Simulation summary

Cu₂Fe₂S₅W in P2₁/c, No. 14 by r2SCAN+rVV10 -> magnetization M 0.0 μB/atom
Mg₂O₄Zr in P2/c, No. 13 by r2SCAN -> magnetization M 0.0 μB/atom
Cd₅KTi in P2₁/m, No. 11 by r2SCAN -> magnetization M 0.0 μB/atom
AuBiO₅S in P2₁/c, No. 14 by r2SCAN+rVV10 -> magnetization M 0.0 μB/atom
Ge₃Sn₇ in P1, No. 1 by r2SCAN -> magnetization M 0.0 μB/atom
CsRbTe in P6̄2m, No. 189 by HSEsol -> magnetization M 0.0 μB/atom
tricopper diborate in P2₁/c, No. 14 by r2SCAN+U -> magnetization M 0.0 μB/atom
Bi₂InTe₃ in P3̄m1, No. 164 by r2SCAN+rVV10 -> magnetization M 0.0 μB/atom
CuO₈Os₃ in Cmmm, No. 65 by r2SCAN+U (remark: the magnetic order is undecided) -> magnetization M 0.1 μB/atom
Sc2CrMoN5 in P-1 by r2SCAN -> magnetization M 0.0 μB/atom
LaAlZrO5 in P4/nmm by r2SCAN -> magnetization M 0.0 μB/atom
ZnNi3O4 in P4/mmm by r2SCAN+U -> magnetization M 0.0 μB/atom
H₆SrTi₂ in R3̄m, No. 166 by r2SCAN+rVV10 -> magnetization M 0.0 μB/atom
Li5BO4 in Pmmn by r2SCAN -> magnetization M 0.0 μB/atom
Cu5GaO3S in P-1 by r2SCAN+rVV10 -> magnetization M 0.0 μB/atom
YAu3S3 in Pccm by r2SCAN+rVV10 -> magnetization M 0.0 μB/atom
CPt₃Te in P3̄m1, No. 164 by r2SCAN+rVV10 -> magnetization M 0.0 μB/atom
titanium nickel stannide in P6₃mc, No. 186 by r2SCAN -> magnetization M 0.0 μB/atom
BiGaO₃ in Pm, No. 6 by r2SCAN -> magnetization M 0.0 μB/atom
GaMgN₃Zn₂ in R3m, No. 160 by r2SCAN -> magnetization M 0.0 μB/atom
MnCuZnP2 in Cm by r2SCAN+rVV10 -> magnetization M 0.0 μB/atom
FNbO in R3̄, No. 148 by r2SCAN -> magnetization M 0.1 μB/atom
Ta3C2O2 in R-3m by r2SCAN+rVV10 -> magnetization M 0.0 μB/atom
Ge₃In₂N₄ in P3̄m1, No. 164 by r2SCAN -> magnetization M 0.0 μB/atom
Fe₂SiTa₃ in C2/m, No. 12 by r2SCAN (remark: the magnetic order is undecided) -> magnetization M 0.1 μB/atom
InTaO in Pmma by r2SCAN -> magnetization M 0.0 μB/atom
BHf₄Ni in P6₃/mmc, No. 194 by r2SCAN -> magnetization M 0.0 μB/atom
SnGe2O5 in P-3 by r2SCAN+rVV10 -> magnetization M 0.0 μB/atom
Al₁₄K₄Sb₉ in R3, No. 146 by r2SCAN -> magnetization M 0.0 μB/atom
IrMn₂Pd in I4/mmm, No. 139 by r2SCAN -> magnetization M 0.0 μB/atom
TcClF3 in P21 by r2SCAN+rVV10 -> magnetization M 0.0 μB/atom
MoO₃Y in Pnma, No. 62 by r2SCAN -> magnetization M 0.0 μB/atom